Relaxed structures from a DFT study of the reaction O-H* + O-Y(OH)2* → (O)2Y(OH)* + H2O (condensation; following O-H* + YCp3 → O-Y(C5H5)2* + CpH and then O-Y(C5H5)2* + H2O → O-Y(C5H5)(OH)* + CpH and then O-Y(C5H5)(OH)* + H2O → O-Y(OH)2* + CpH; the grafted Y is bonded to two O and one OH of the surface) on amorphous SiO2 with 4.1 OH per nm²

They can include metastable forms, forms that only their symmetry keeps from distorting, and reference structures, such as a clean host or a free molecule. Many lattices were held, and may come from another functional. Learned potentials proposed many of the starting structures, and made any amorphous part.

A slab (13 H, 62 O, 29 Si and 1 Y atoms), relaxed in r2SCAN+rVV10 with the first 34 atoms held:
105
Lattice="12.0481 0 0 -0.1842 12.0409 0 0 0 27.5" pbc="T T F"
H 6.495 8.504 6
H 1.397 2.37 6.221
H 5.891 4.253 6.189
H 11.44 11.547 6.236
O 0.269 11.59 6.618
O 0.771 2.226 6.933
O 8.161 3.645 7.092
H 10.634 4.226 7.212
Si 6.606 3.958 7.436
Si 6.571 8.685 7.449
Si 0.771 0.764 7.654
O 7.192 10.182 7.744
H 2.94 4.14 7.884
Si 9.444 3.98 8.027
O 5.941 2.668 8.148
O 7.549 7.546 8.092
O 5.076 8.57 8.086
O 2.237 0.405 8.21
O 6.488 5.182 8.481
O 9.145 0.083 8.704
O 11.695 0.874 8.784
O 9.067 5.368 8.81
O 3.884 10.753 8.875
O 9.703 2.679 8.951
Si 7.654 6.183 8.968
Si 7.948 10.878 9
Si 3.326 0.06 9.346
Si 10.2 1.178 9.301
Si 4.285 9.267 9.312
O 8.806 9.659 9.647
O 2.968 8.441 9.835
O 6.863 11.426 10.101
O 5.329 9.28 10.562
O 2.308 11.819 10.685
Si 3.005 4.292 9.334
O 2.98 5.888 9.484
O 4.473 1.168 9.665
Si 5.369 2.522 9.677
O 4.381 3.755 9.987
O 1.804 3.573 10.158
O 7.314 6.416 10.534
Si 2.84 7.027 10.59
O 6.521 2.658 10.834
O 10.371 1.089 10.898
Si 9.213 9.478 11.208
O 1.407 6.796 11.327
O 10.725 9.941 11.458
O 11.736 3.271 11.585
O 4.128 7.041 11.592
Si 1.304 3.296 11.678
O 9.007 7.962 11.704
Si 7.129 11.502 11.71
O 9.067 3.19 11.776
Si 10.461 2.341 11.929
Si 7.651 7.108 11.944
Si 4.959 8.414 11.915
O 7.995 0.88 11.969
Si 7.631 2.443 12.011
Si 2.017 0.273 12.143
O 8.208 10.376 12.098
O 1.953 1.904 12.23
O 0.353 11.744 12.348
O 6.412 8.021 12.477
O 1.717 4.553 12.653
Si 1.2 6.095 12.784
Si 11.49 10.494 12.768
O 5.905 11.386 12.77
O 3.992 9.278 12.87
O 7.929 6.096 13.174
O 0.318 9.235 13.288
O 2.771 11.629 13.274
O 10.717 1.771 13.41
O 11.738 6.085 13.417
O 7.217 2.728 13.555
O 2.002 7.118 13.773
O 10.448 11.096 13.856
Si 3.384 10.296 13.974
Si 10.375 0.562 14.447
Si 1.216 8.427 14.376
Si 5.96 11.36 14.428
O 8.77 0.69 14.667
Si 8.191 6.615 14.699
O 9.709 7.188 14.789
H 8.023 10.681 14.841
Si 7.567 1.791 14.889
Si 11.2 6.605 14.876
O 2.308 9.49 14.894
O 7.126 10.332 14.93
O 6.281 0.803 15.037
O 4.571 10.748 14.953
H 7.121 8.605 15.103
O 7.136 7.644 15.295
H 7.568 4.523 15.375
O 0.161 7.763 15.43
O 8.135 5.272 15.64
O 11.251 0.691 15.771
O 11.065 5.353 15.931
O 7.908 2.732 16.11
H 11.725 4.644 16.095
H 11.339 1.582 16.218
O 11.364 3.007 16.983
Y 9.408 3.947 17.105
H 11.961 2.806 17.708
O 9.034 4.468 19
H 8.697 4.697 19.862

A slab (13 H, 62 O, 29 Si and 1 Y atoms), relaxed in r2SCAN+rVV10 with the first 34 atoms held:
105
Lattice="12.0481 0 0 -0.1842 12.0409 0 0 0 27.5" pbc="T T F"
H 6.495 8.504 6
H 1.397 2.37 6.221
H 5.891 4.253 6.189
H 11.44 11.547 6.236
O 0.269 11.59 6.618
O 0.771 2.226 6.933
O 8.161 3.645 7.092
H 10.634 4.226 7.212
Si 6.606 3.958 7.436
Si 6.571 8.685 7.449
Si 0.771 0.764 7.654
O 7.192 10.182 7.744
H 2.94 4.14 7.884
Si 9.444 3.98 8.027
O 5.941 2.668 8.148
O 7.549 7.546 8.092
O 5.076 8.57 8.086
O 2.237 0.405 8.21
O 6.488 5.182 8.481
O 9.145 0.083 8.704
O 11.695 0.874 8.784
O 9.067 5.368 8.81
O 3.884 10.753 8.875
O 9.703 2.679 8.951
Si 7.654 6.183 8.968
Si 7.948 10.878 9
Si 3.326 0.06 9.346
Si 10.2 1.178 9.301
Si 4.285 9.267 9.312
O 8.806 9.659 9.647
O 2.968 8.441 9.835
O 6.863 11.426 10.101
O 5.329 9.28 10.562
O 2.308 11.819 10.685
Si 3.005 4.292 9.334
O 2.982 5.888 9.485
O 4.474 1.167 9.665
Si 5.369 2.522 9.677
O 4.381 3.754 9.987
O 1.803 3.574 10.158
O 7.313 6.416 10.534
Si 2.84 7.027 10.59
O 6.521 2.658 10.834
O 10.371 1.089 10.898
Si 9.212 9.478 11.209
O 1.407 6.797 11.327
O 10.724 9.94 11.459
O 11.736 3.27 11.586
O 4.127 7.042 11.593
Si 1.304 3.296 11.678
O 9.006 7.962 11.704
Si 7.129 11.503 11.71
O 9.067 3.191 11.777
Si 10.461 2.341 11.929
Si 7.65 7.108 11.944
Si 4.958 8.415 11.915
O 7.996 0.88 11.967
Si 7.631 2.443 12.01
Si 2.016 0.274 12.142
O 8.207 10.376 12.098
O 1.953 1.904 12.231
O 0.35 11.746 12.345
O 6.411 8.021 12.477
O 1.716 4.554 12.653
Si 1.199 6.096 12.783
Si 11.491 10.495 12.767
O 5.906 11.389 12.77
O 3.993 9.28 12.871
O 7.928 6.095 13.173
O 0.321 9.237 13.286
O 2.767 11.628 13.275
O 10.716 1.77 13.41
O 11.736 6.087 13.415
O 7.216 2.726 13.555
O 2.001 7.118 13.773
O 10.449 11.095 13.857
Si 3.383 10.297 13.974
Si 10.374 0.561 14.446
Si 1.215 8.428 14.375
Si 5.96 11.361 14.428
O 8.769 0.688 14.666
Si 8.189 6.615 14.698
O 9.706 7.191 14.787
H 8.022 10.673 14.832
Si 7.567 1.79 14.889
Si 11.197 6.607 14.874
O 2.309 9.489 14.896
O 7.123 10.33 14.93
O 6.281 0.803 15.04
O 4.57 10.75 14.953
H 7.116 8.603 15.1
O 7.131 7.643 15.291
H 7.567 4.525 15.374
O 0.158 7.765 15.428
O 8.135 5.273 15.639
O 11.249 0.691 15.772
O 11.062 5.356 15.929
O 7.91 2.731 16.109
H 11.72 4.644 16.096
H 11.343 1.583 16.213
O 11.374 3.015 16.974
Y 9.412 3.946 17.101
H 11.971 2.817 17.7
O 9.043 4.48 18.993
H 8.721 4.698 19.865

A slab (13 H, 62 O, 29 Si and 1 Y atoms), relaxed in r2SCAN+rVV10 with the first 34 atoms held:
105
Lattice="12.0481 0 0 -0.1842 12.0409 0 0 0 27.5" pbc="T T F"
H 6.495 8.504 6
H 1.397 2.37 6.221
H 5.891 4.253 6.189
H 11.44 11.547 6.236
O 0.269 11.59 6.618
O 0.771 2.226 6.933
O 8.161 3.645 7.092
H 10.634 4.226 7.212
Si 6.606 3.958 7.436
Si 6.571 8.685 7.449
Si 0.771 0.764 7.654
O 7.192 10.182 7.744
H 2.94 4.14 7.884
Si 9.444 3.98 8.027
O 5.941 2.668 8.148
O 7.549 7.546 8.092
O 5.076 8.57 8.086
O 2.237 0.405 8.21
O 6.488 5.182 8.481
O 9.145 0.083 8.704
O 11.695 0.874 8.784
O 9.067 5.368 8.81
O 3.884 10.753 8.875
O 9.703 2.679 8.951
Si 7.654 6.183 8.968
Si 7.948 10.878 9
Si 3.326 0.06 9.346
Si 10.2 1.178 9.301
Si 4.285 9.267 9.312
O 8.806 9.659 9.647
O 2.968 8.441 9.835
O 6.863 11.426 10.101
O 5.329 9.28 10.562
O 2.308 11.819 10.685
Si 3.01 4.296 9.337
O 2.991 5.89 9.495
O 4.475 1.167 9.668
Si 5.372 2.521 9.679
O 4.386 3.753 9.989
O 1.811 3.574 10.164
O 7.307 6.413 10.531
Si 2.841 7.03 10.603
O 6.529 2.655 10.837
O 10.387 1.093 10.898
Si 9.214 9.464 11.202
O 1.415 6.795 11.341
O 10.739 9.909 11.414
O 11.744 3.274 11.597
O 4.129 7.054 11.605
Si 1.313 3.308 11.686
O 9.004 7.953 11.693
Si 7.142 11.507 11.709
O 9.083 3.188 11.797
O 8.031 0.88 11.938
Si 10.477 2.343 11.927
Si 7.649 7.1 11.942
Si 4.966 8.422 11.922
Si 7.643 2.436 12.007
Si 2.011 0.277 12.136
O 8.224 10.38 12.098
O 1.947 1.905 12.238
O 0.34 11.746 12.321
O 6.423 8.033 12.47
O 1.717 4.556 12.664
Si 11.535 10.443 12.706
Si 1.185 6.1 12.804
O 5.931 11.437 12.789
O 4.023 9.302 12.888
O 7.916 6.086 13.165
O 0.401 9.227 13.222
O 2.744 11.628 13.279
O 10.753 1.734 13.408
O 11.729 6.131 13.406
O 7.235 2.69 13.557
O 2.022 7.103 13.79
O 10.477 11.011 13.817
Si 3.381 10.305 13.983
Si 10.363 0.479 14.342
Si 1.222 8.407 14.374
Si 5.962 11.393 14.449
O 8.789 0.611 14.621
Si 8.201 6.641 14.682
O 9.7 7.243 14.733
H 7.999 10.595 14.758
Si 7.641 1.783 14.894
Si 11.179 6.573 14.919
O 2.307 9.491 14.899
O 7.092 10.317 14.934
O 4.552 10.814 14.958
O 6.342 0.816 15.101
H 7.077 8.602 15.08
H 7.574 4.557 15.344
O 7.109 7.644 15.265
O 0.128 7.81 15.406
O 8.121 5.305 15.636
O 11.277 0.64 15.701
O 11.096 5.348 15.914
O 8.141 2.717 16.058
H 11.323 11.863 16.151
H 11.677 2.053 16.497
H 0.114 3.56 16.468
O 11.63 2.917 16.963
Y 9.611 4.108 16.962
O 9.265 4.593 18.876
H 9.089 4.885 19.767

A slab (13 H, 62 O, 29 Si and 1 Y atoms), relaxed in r2SCAN+rVV10 with the first 34 atoms held:
105
Lattice="12.0481 0 0 -0.1842 12.0409 0 0 0 27.5" pbc="T T F"
H 6.495 8.504 6
H 1.397 2.37 6.221
H 5.891 4.253 6.189
H 11.44 11.547 6.236
O 0.269 11.59 6.618
O 0.771 2.226 6.933
O 8.161 3.645 7.092
H 10.634 4.226 7.212
Si 6.606 3.958 7.436
Si 6.571 8.685 7.449
Si 0.771 0.764 7.654
O 7.192 10.182 7.744
H 2.94 4.14 7.884
Si 9.444 3.98 8.027
O 5.941 2.668 8.148
O 7.549 7.546 8.092
O 5.076 8.57 8.086
O 2.237 0.405 8.21
O 6.488 5.182 8.481
O 9.145 0.083 8.704
O 11.695 0.874 8.784
O 9.067 5.368 8.81
O 3.884 10.753 8.875
O 9.703 2.679 8.951
Si 7.654 6.183 8.968
Si 7.948 10.878 9
Si 3.326 0.06 9.346
Si 10.2 1.178 9.301
Si 4.285 9.267 9.312
O 8.806 9.659 9.647
O 2.968 8.441 9.835
O 6.863 11.426 10.101
O 5.329 9.28 10.562
O 2.308 11.819 10.685
Si 2.998 4.297 9.326
O 2.996 5.892 9.465
O 4.471 1.166 9.663
Si 5.353 2.527 9.664
O 4.367 3.753 9.984
O 1.793 3.572 10.137
O 7.324 6.412 10.538
Si 2.843 7.022 10.579
O 6.513 2.675 10.8
O 10.38 1.115 10.898
Si 9.181 9.489 11.23
O 1.405 6.789 11.287
O 11.734 3.303 11.57
O 4.128 7.039 11.585
O 10.655 10.012 11.569
Si 1.307 3.311 11.664
O 8.994 7.971 11.713
Si 7.11 11.524 11.708
O 9.042 3.225 11.753
O 8.009 0.897 11.896
Si 10.446 2.396 11.887
Si 4.963 8.405 11.915
Si 7.615 2.451 11.965
Si 7.657 7.086 11.962
Si 2.005 0.278 12.136
O 8.158 10.376 12.12
O 1.941 1.909 12.218
O 0.332 11.767 12.34
O 6.409 7.995 12.49
O 1.739 4.562 12.624
Si 1.192 6.101 12.753
Si 11.492 10.534 12.846
O 5.893 11.457 12.781
O 4.014 9.284 12.876
O 7.95 6.065 13.177
O 11.735 6.113 13.344
O 2.733 11.609 13.274
O 10.666 1.84 13.386
O 0.287 9.263 13.354
O 7.14 2.692 13.495
O 2.011 7.133 13.72
Si 3.356 10.276 13.974
O 10.578 11.211 14.037
Si 10.265 0.669 14.413
Si 1.193 8.384 14.393
Si 5.917 11.366 14.437
O 8.661 0.619 14.52
Si 8.275 6.517 14.72
H 7.951 10.543 14.695
Si 7.51 1.776 14.823
O 9.767 7.132 14.785
Si 11.244 6.45 14.898
O 2.296 9.458 14.899
O 7.048 10.29 14.922
O 4.523 10.769 14.959
O 6.234 0.805 15.08
H 7.081 8.437 15.114
O 7.185 7.502 15.364
O 0.183 7.672 15.438
H 7.72 4.394 15.514
O 8.295 5.176 15.657
O 10.889 1.332 15.783
O 11.232 5.138 15.788
O 8.025 2.707 15.987
Y 9.985 3.596 16.594
H 10.869 0.97 16.681
H 8.093 5.277 18.035
O 10.657 2.515 18.23
O 8.899 4.827 18.316
H 11.179 2.418 19.024
H 8.707 4.32 19.113

A slab (13 H, 62 O, 29 Si and 1 Y atoms), relaxed in r2SCAN+rVV10 with the first 34 atoms held:
105
Lattice="12.0481 0 0 -0.1842 12.0409 0 0 0 27.5" pbc="T T F"
H 6.495 8.504 6
H 1.397 2.37 6.221
H 5.891 4.253 6.189
H 11.44 11.547 6.236
O 0.269 11.59 6.618
O 0.771 2.226 6.933
O 8.161 3.645 7.092
H 10.634 4.226 7.212
Si 6.606 3.958 7.436
Si 6.571 8.685 7.449
Si 0.771 0.764 7.654
O 7.192 10.182 7.744
H 2.94 4.14 7.884
Si 9.444 3.98 8.027
O 5.941 2.668 8.148
O 7.549 7.546 8.092
O 5.076 8.57 8.086
O 2.237 0.405 8.21
O 6.488 5.182 8.481
O 9.145 0.083 8.704
O 11.695 0.874 8.784
O 9.067 5.368 8.81
O 3.884 10.753 8.875
O 9.703 2.679 8.951
Si 7.654 6.183 8.968
Si 7.948 10.878 9
Si 3.326 0.06 9.346
Si 10.2 1.178 9.301
Si 4.285 9.267 9.312
O 8.806 9.659 9.647
O 2.968 8.441 9.835
O 6.863 11.426 10.101
O 5.329 9.28 10.562
O 2.308 11.819 10.685
Si 2.995 4.296 9.322
O 3.007 5.892 9.445
O 4.472 1.165 9.661
Si 5.35 2.527 9.663
O 4.36 3.75 9.985
O 1.784 3.58 10.131
O 7.323 6.415 10.537
Si 2.849 7.017 10.562
O 6.504 2.683 10.799
O 10.37 1.114 10.9
Si 9.176 9.497 11.236
O 1.402 6.779 11.252
O 11.726 3.296 11.562
O 4.13 7.029 11.574
O 10.637 10.04 11.597
O 9.027 3.229 11.743
Si 1.297 3.307 11.656
O 8.995 7.974 11.714
Si 7.1 11.522 11.709
O 7.989 0.9 11.895
Si 10.431 2.394 11.892
Si 4.962 8.397 11.91
Si 7.604 2.454 11.964
Si 7.66 7.087 11.96
Si 2.002 0.278 12.135
O 8.139 10.369 12.122
O 1.943 1.911 12.212
O 0.33 11.775 12.345
O 6.404 7.983 12.494
O 1.728 4.563 12.615
Si 1.186 6.104 12.718
O 5.88 11.44 12.778
O 4 9.271 12.863
Si 11.461 10.575 12.882
O 7.965 6.055 13.166
O 11.723 6.121 13.3
O 2.734 11.604 13.271
O 10.628 1.882 13.404
O 0.237 9.282 13.391
O 7.121 2.699 13.495
O 1.99 7.147 13.685
Si 3.348 10.265 13.964
O 10.577 11.272 14.071
Si 1.174 8.389 14.38
Si 5.909 11.341 14.432
O 8.634 0.633 14.503
Si 10.264 0.732 14.504
Si 8.296 6.47 14.714
H 7.95 10.563 14.733
Si 7.467 1.757 14.811
O 9.778 7.103 14.791
Si 11.258 6.432 14.858
O 2.287 9.448 14.889
O 7.048 10.281 14.932
O 4.518 10.734 14.955
O 6.192 0.786 15.068
H 7.077 8.35 15.151
O 7.188 7.413 15.385
O 0.196 7.634 15.436
H 7.681 4.408 15.59
O 8.392 5.084 15.596
O 11.271 5.095 15.724
O 10.759 1.379 15.88
O 7.934 2.678 16.015
Y 10.001 3.424 16.308
H 10.117 1.242 17.595
H 11.397 5.168 17.83
O 9.736 1.901 18.221
O 10.768 4.551 18.24
H 8.795 1.686 18.256
H 11.12 4.219 19.07

A slab (11 H, 61 O, 29 Si and 1 Y atoms), relaxed in r2SCAN+rVV10 with the first 34 atoms held:
102
Lattice="12.0481 0 0 -0.1842 12.0409 0 0 0 27.5" pbc="T T F"
H 6.495 8.504 6
H 1.397 2.37 6.221
H 5.891 4.253 6.189
H 11.44 11.547 6.236
O 0.269 11.59 6.618
O 0.771 2.226 6.933
O 8.161 3.645 7.092
H 10.634 4.226 7.212
Si 6.606 3.958 7.436
Si 6.571 8.685 7.449
Si 0.771 0.764 7.654
O 7.192 10.182 7.744
H 2.94 4.14 7.884
Si 9.444 3.98 8.027
O 5.941 2.668 8.148
O 7.549 7.546 8.092
O 5.076 8.57 8.086
O 2.237 0.405 8.21
O 6.488 5.182 8.481
O 9.145 0.083 8.704
O 11.695 0.874 8.784
O 9.067 5.368 8.81
O 3.884 10.753 8.875
O 9.703 2.679 8.951
Si 7.654 6.183 8.968
Si 7.948 10.878 9
Si 3.326 0.06 9.346
Si 10.2 1.178 9.301
Si 4.285 9.267 9.312
O 8.806 9.659 9.647
O 2.968 8.441 9.835
O 6.863 11.426 10.101
O 5.329 9.28 10.562
O 2.308 11.819 10.685
Si 2.997 4.298 9.325
O 3.014 5.894 9.452
O 4.472 1.164 9.662
Si 5.351 2.526 9.662
O 4.36 3.746 9.987
O 1.784 3.589 10.14
O 7.329 6.411 10.541
Si 2.854 7.019 10.57
O 6.514 2.679 10.791
O 10.381 1.121 10.902
Si 9.18 9.485 11.228
O 1.412 6.784 11.264
O 10.66 10.01 11.547
O 11.73 3.301 11.584
O 4.135 7.035 11.58
Si 1.304 3.318 11.668
O 8.993 7.97 11.72
Si 7.111 11.524 11.707
O 9.036 3.225 11.767
O 8.011 0.899 11.882
Si 10.44 2.399 11.896
Si 4.965 8.403 11.915
Si 7.605 2.449 11.963
Si 7.658 7.08 11.97
Si 2.005 0.284 12.133
O 8.167 10.381 12.121
O 1.944 1.915 12.214
O 0.326 11.784 12.333
O 6.41 7.994 12.491
O 1.723 4.57 12.63
Si 1.185 6.114 12.732
Si 11.497 10.534 12.82
O 5.896 11.453 12.778
O 4.007 9.283 12.867
O 7.948 6.057 13.185
O 11.716 6.171 13.284
O 0.305 9.274 13.326
O 2.726 11.608 13.272
O 10.654 1.855 13.413
O 7.109 2.677 13.485
O 2.008 7.136 13.705
Si 3.352 10.274 13.969
O 10.567 11.198 14.011
Si 10.234 0.644 14.387
Si 1.194 8.39 14.376
Si 5.914 11.35 14.436
O 8.635 0.607 14.488
H 7.938 10.477 14.634
Si 8.271 6.507 14.734
Si 7.483 1.767 14.816
Si 11.235 6.476 14.847
O 9.752 7.148 14.773
O 2.292 9.459 14.894
O 7.039 10.264 14.91
O 4.518 10.758 14.955
O 6.218 0.787 15.081
H 7.046 8.401 15.134
O 7.156 7.463 15.367
O 0.167 7.69 15.41
H 7.678 4.445 15.621
O 11.252 5.134 15.685
O 8.35 5.156 15.664
O 10.844 1.25 15.811
O 8.015 2.685 15.974
Y 10.01 3.567 16.422
H 10.865 0.7 16.602
O 10.405 3.181 18.349
H 10.65 3.273 19.267

A slab (11 H, 61 O, 29 Si and 1 Y atoms), relaxed in r2SCAN+rVV10 with the first 34 atoms held:
102
Lattice="12.0481 0 0 -0.1842 12.0409 0 0 0 27.5" pbc="T T F"
H 6.495 8.504 6
H 1.397 2.37 6.221
H 5.891 4.253 6.189
H 11.44 11.547 6.236
O 0.269 11.59 6.618
O 0.771 2.226 6.933
O 8.161 3.645 7.092
H 10.634 4.226 7.212
Si 6.606 3.958 7.436
Si 6.571 8.685 7.449
Si 0.771 0.764 7.654
O 7.192 10.182 7.744
H 2.94 4.14 7.884
Si 9.444 3.98 8.027
O 5.941 2.668 8.148
O 7.549 7.546 8.092
O 5.076 8.57 8.086
O 2.237 0.405 8.21
O 6.488 5.182 8.481
O 9.145 0.083 8.704
O 11.695 0.874 8.784
O 9.067 5.368 8.81
O 3.884 10.753 8.875
O 9.703 2.679 8.951
Si 7.654 6.183 8.968
Si 7.948 10.878 9
Si 3.326 0.06 9.346
Si 10.2 1.178 9.301
Si 4.285 9.267 9.312
O 8.806 9.659 9.647
O 2.968 8.441 9.835
O 6.863 11.426 10.101
O 5.329 9.28 10.562
O 2.308 11.819 10.685
Si 2.99 4.298 9.323
O 3.012 5.894 9.447
O 4.472 1.163 9.66
Si 5.346 2.527 9.661
O 4.351 3.744 9.986
O 1.773 3.593 10.138
O 7.324 6.419 10.536
Si 2.854 7.018 10.565
O 6.5 2.687 10.798
O 10.378 1.121 10.904
Si 9.187 9.496 11.229
O 1.41 6.78 11.258
O 11.724 3.294 11.593
O 4.134 7.032 11.577
O 10.66 10.026 11.563
O 9.023 3.235 11.747
Si 1.298 3.313 11.666
O 9 7.976 11.714
Si 7.112 11.522 11.709
O 8 0.903 11.874
Si 10.423 2.396 11.903
Si 4.964 8.402 11.913
Si 7.6 2.451 11.96
Si 7.662 7.093 11.958
Si 2.008 0.283 12.135
O 8.163 10.378 12.119
O 1.95 1.917 12.212
O 0.332 11.786 12.34
O 6.408 7.991 12.494
O 1.725 4.567 12.628
Si 1.19 6.111 12.725
Si 11.481 10.56 12.849
O 5.9 11.442 12.787
O 4.002 9.278 12.864
O 7.966 6.059 13.162
O 11.722 6.147 13.292
O 2.737 11.61 13.271
O 10.588 1.902 13.437
O 0.273 9.279 13.354
O 7.115 2.671 13.491
O 2.001 7.144 13.695
Si 3.352 10.272 13.967
O 10.573 11.237 14.028
Si 1.187 8.395 14.376
Si 5.919 11.329 14.443
O 8.629 0.586 14.479
Si 10.257 0.678 14.493
Si 8.296 6.477 14.709
H 7.948 10.506 14.711
Si 7.482 1.729 14.804
O 9.773 7.119 14.785
Si 11.259 6.459 14.853
O 2.291 9.457 14.892
O 7.043 10.248 14.93
O 4.522 10.736 14.959
O 6.208 0.77 15.09
H 7.057 8.338 15.166
O 7.178 7.398 15.388
O 0.188 7.663 15.425
H 7.693 4.415 15.593
O 8.412 5.08 15.573
O 11.275 5.099 15.685
O 10.78 1.302 15.865
O 8.003 2.665 15.971
Y 10.069 3.397 16.058
H 10.532 1.553 17.684
O 10.356 2.394 18.172
H 9.653 2.22 18.806

A slab (11 H, 61 O, 29 Si and 1 Y atoms), relaxed in r2SCAN+rVV10 with the first 34 atoms held:
102
Lattice="12.0481 0 0 -0.1842 12.0409 0 0 0 27.5" pbc="T T F"
H 6.495 8.504 6
H 1.397 2.37 6.221
H 5.891 4.253 6.189
H 11.44 11.547 6.236
O 0.269 11.59 6.618
O 0.771 2.226 6.933
O 8.161 3.645 7.092
H 10.634 4.226 7.212
Si 6.606 3.958 7.436
Si 6.571 8.685 7.449
Si 0.771 0.764 7.654
O 7.192 10.182 7.744
H 2.94 4.14 7.884
Si 9.444 3.98 8.027
O 5.941 2.668 8.148
O 7.549 7.546 8.092
O 5.076 8.57 8.086
O 2.237 0.405 8.21
O 6.488 5.182 8.481
O 9.145 0.083 8.704
O 11.695 0.874 8.784
O 9.067 5.368 8.81
O 3.884 10.753 8.875
O 9.703 2.679 8.951
Si 7.654 6.183 8.968
Si 7.948 10.878 9
Si 3.326 0.06 9.346
Si 10.2 1.178 9.301
Si 4.285 9.267 9.312
O 8.806 9.659 9.647
O 2.968 8.441 9.835
O 6.863 11.426 10.101
O 5.329 9.28 10.562
O 2.308 11.819 10.685
Si 2.991 4.297 9.323
O 3.014 5.893 9.447
O 4.472 1.163 9.66
Si 5.347 2.526 9.661
O 4.353 3.744 9.986
O 1.774 3.592 10.138
O 7.324 6.417 10.537
Si 2.855 7.017 10.564
O 6.5 2.683 10.799
O 10.377 1.12 10.903
Si 9.184 9.495 11.23
O 1.409 6.78 11.254
O 11.723 3.294 11.59
O 4.133 7.032 11.577
O 10.655 10.027 11.569
O 9.021 3.234 11.743
Si 1.296 3.313 11.665
O 8.999 7.975 11.713
Si 7.11 11.521 11.709
O 8 0.9 11.879
Si 10.421 2.397 11.9
Si 4.964 8.401 11.912
Si 7.6 2.45 11.961
Si 7.661 7.091 11.959
Si 2.006 0.283 12.134
O 8.157 10.374 12.12
O 1.948 1.917 12.213
O 0.33 11.787 12.338
O 6.408 7.99 12.494
O 1.722 4.568 12.627
Si 1.188 6.113 12.721
O 5.896 11.443 12.786
O 4.003 9.278 12.864
Si 11.478 10.564 12.853
O 7.965 6.061 13.166
O 11.72 6.153 13.286
O 2.733 11.61 13.272
O 10.586 1.903 13.433
O 0.271 9.284 13.358
O 7.118 2.674 13.492
O 1.999 7.145 13.691
Si 3.352 10.272 13.966
O 10.575 11.244 14.034
Si 1.186 8.396 14.375
Si 5.918 11.336 14.442
O 8.632 0.595 14.492
Si 10.261 0.687 14.499
Si 8.293 6.485 14.713
H 7.949 10.534 14.744
Si 7.482 1.736 14.809
Si 11.257 6.462 14.847
O 9.773 7.124 14.786
O 2.292 9.456 14.892
O 7.042 10.259 14.934
O 4.52 10.741 14.957
O 6.205 0.778 15.086
H 7.065 8.358 15.159
O 7.179 7.418 15.384
O 0.19 7.66 15.424
H 7.695 4.421 15.609
O 8.405 5.096 15.588
O 11.277 5.099 15.677
O 10.793 1.321 15.863
O 7.998 2.679 15.973
Y 10.067 3.403 16.062
H 11.278 1.821 17.674
O 11.055 2.69 18.071
H 11.845 3.04 18.495

A slab (11 H, 61 O, 29 Si and 1 Y atoms), relaxed in r2SCAN+rVV10 with the first 34 atoms held:
102
Lattice="12.0481 0 0 -0.1842 12.0409 0 0 0 27.5" pbc="T T F"
H 6.495 8.504 6
H 1.397 2.37 6.221
H 5.891 4.253 6.189
H 11.44 11.547 6.236
O 0.269 11.59 6.618
O 0.771 2.226 6.933
O 8.161 3.645 7.092
H 10.634 4.226 7.212
Si 6.606 3.958 7.436
Si 6.571 8.685 7.449
Si 0.771 0.764 7.654
O 7.192 10.182 7.744
H 2.94 4.14 7.884
Si 9.444 3.98 8.027
O 5.941 2.668 8.148
O 7.549 7.546 8.092
O 5.076 8.57 8.086
O 2.237 0.405 8.21
O 6.488 5.182 8.481
O 9.145 0.083 8.704
O 11.695 0.874 8.784
O 9.067 5.368 8.81
O 3.884 10.753 8.875
O 9.703 2.679 8.951
Si 7.654 6.183 8.968
Si 7.948 10.878 9
Si 3.326 0.06 9.346
Si 10.2 1.178 9.301
Si 4.285 9.267 9.312
O 8.806 9.659 9.647
O 2.968 8.441 9.835
O 6.863 11.426 10.101
O 5.329 9.28 10.562
O 2.308 11.819 10.685
Si 2.99 4.297 9.323
O 3.014 5.893 9.448
O 4.472 1.163 9.661
Si 5.347 2.527 9.661
O 4.352 3.743 9.986
O 1.773 3.593 10.138
O 7.325 6.417 10.538
Si 2.855 7.018 10.564
O 6.5 2.684 10.798
O 10.378 1.121 10.904
Si 9.185 9.495 11.23
O 1.409 6.782 11.256
O 11.723 3.295 11.594
O 4.133 7.032 11.578
O 10.656 10.027 11.567
O 9.021 3.234 11.746
Si 1.296 3.314 11.665
O 9 7.975 11.714
Si 7.111 11.522 11.709
O 8.001 0.901 11.877
Si 10.422 2.397 11.902
Si 4.964 8.401 11.913
Si 7.6 2.45 11.96
Si 7.662 7.091 11.96
Si 2.006 0.284 12.134
O 8.158 10.375 12.12
O 1.949 1.918 12.213
O 0.33 11.789 12.337
O 6.408 7.99 12.494
O 1.723 4.569 12.628
Si 1.189 6.113 12.722
Si 11.479 10.564 12.85
O 5.898 11.443 12.786
O 4.004 9.278 12.865
O 7.966 6.061 13.167
O 11.721 6.153 13.287
O 2.733 11.611 13.272
O 10.586 1.902 13.434
O 0.274 9.284 13.354
O 7.115 2.671 13.49
O 2.001 7.145 13.694
Si 3.352 10.273 13.965
O 10.575 11.241 14.032
Si 1.187 8.397 14.373
Si 5.918 11.335 14.442
O 8.631 0.591 14.489
Si 10.259 0.683 14.498
Si 8.295 6.484 14.714
H 7.948 10.527 14.736
Si 7.483 1.735 14.807
Si 11.258 6.464 14.849
O 9.774 7.124 14.787
O 2.292 9.457 14.893
O 7.042 10.256 14.934
O 4.52 10.741 14.958
O 6.206 0.776 15.089
H 7.065 8.355 15.155
O 7.181 7.417 15.386
O 0.19 7.665 15.424
H 7.704 4.413 15.605
O 8.409 5.095 15.589
O 11.281 5.102 15.68
O 10.79 1.315 15.863
O 8.003 2.68 15.967
Y 10.073 3.402 16.059
H 11.188 1.781 17.688
O 10.966 2.646 18.095
H 11.732 2.956 18.588
